DFT results

When an O-on-N substitution (site 10 of 16) in ordered Si1.25Ge1.75N4 (space group P1, #1) (1 in every 16 substituted) is calculated with DFT (PBE), the lattice constant a is 5.882 Å, the lattice constant b is 8.158 Å, the lattice constant c is 8.153 Å, the mean distance from the doped site to its 3 nearest neighbours is 1.935 Å and the change in volume per atom is 1.728 %.
When a C-on-N substitution (site 6 of 6) in AlYN2 (space group P3m1, #156) (dopant: C, 16.7%) is calculated with DFT (PBEsol), the computed gap between filled and empty levels is 0.000 eV.
When the (010) facet of WNb (space group Cmme, #67) (6.8-Å-thick slab) is calculated with PET-OMAD-S (machine-learned potential), the surface energy is 2.82 J/m2.
When BiNaF2Br2 (space group P4mm, #99) ((001) biaxial strain, ε∥ = +2%) is calculated with DFT (LDA), the computed widest gap near the Fermi level is 1.381 eV and the computed gap between filled and empty levels is 1.381 eV.
We ran DFT (PBE) on the (010) facet of Au2K2GeSe4 (space group Fddd, #70) (14.0-Å-thick slab) and found that its surface energy is 0.15 J/m2.
We ran DFT (r2SCAN) on a 2D sheet of PtSnSe4 and found that its lattice constant a is 3.773 Å, its lattice constant b is 6.520 Å, its mean distance to the nearest neighbour is 2.554 Å, its height between the outermost atoms is 3.000 Å and its mean distance from Se to its 3 nearest neighbours is 2.613 Å.
When the (100) surface of AuCu2Sn (space group Ama2) (6.7 Å film) is calculated with PW91, the computed band gap is 0.00 eV.
When the (11-20) facet of LiNbO3-type lithium metatantalate (7.8-Å-thick slab) is calculated with DFT (LDA), the ionization potential is 7.18 eV.